At the r²SCAN level, monoclinic Ag1 Cu4 Ir3 [Cm] (+1% biaxial (001) strain at constant perpendicular cell length) shows an avg. NN distance rNN of 2.607 Å, a shortest Cu–neighbor distance in the first coordination shell of 2.604 Å and a maximum distance from Cu to its first-shell neighbors of 2.838 Å.

According to r²SCAN, orthorhombic Au2 Cd1 Ge1 S4 [Pmn21] (with the lattice vectors of Ag2CdGeS4) has an avg. NN distance rNN of 2.295 Å and an average Au-site bond length (4 nearest neighbors) of 2.652 Å.

At the r²SCAN level, a sheet of HfS2 shows an avg. NN distance rNN of 2.541 Å, a height difference Δz between the highest and lowest atoms of 2.859 Å, a lattice constant a of 3.638 Å and an average Hf-site bond length (6 nearest neighbors) of 2.541 Å.

At the GGA-PBEsol level, rhombohedral Cu2 Pd3 [R-3m] (with the lattice vectors of Ni3Cu2) shows an avg. NN distance rNN of 2.389 Å and an average Pd-site bond length (12 nearest neighbors) of 2.512 Å.